DFT results

With RPBE ΔSCF on r2SCAN+rVV10 geometries, we obtain for a surface Ti atom (bonded to 5 N, and to Pt of the adsorbate; 0.2 Å above the adsorbate-free surface's top heavy atom) beside intact adsorbed Pt(MeCp)Me3 on bare TiN(100) (coverage 0.86 per nm²) (remark: its lab check passed, but had no case like this; partly dissociated, with a bond stretched by over 18%) an EB(Ti 2p3/2) − EB(substrate Ti 2p3/2) of 0.61 eV.
Calculations on a surface Ti atom (bonded to 8 Si, and to F of the adsorbate; 2.1 Å below the adsorbate-free surface's top heavy atom) beside intact adsorbed MoF6 on clean C54-TiSi2(001) (adsorbed at an areal density of 0.64/nm²) with PBEsol ΔSCF on r2SCAN+rVV10 geometries (remark: its lab check passed, but had no case like this; the thin slab distorts; the surface is metastable, as it has a lower form; partly dissociated, with a bond stretched by over 18%; at best metastable, as a reacted form is lower; a bond of the surface opens) yield an EB(Ti 2p3/2) − EB(substrate Ti 2p3/2) of 0.57 eV.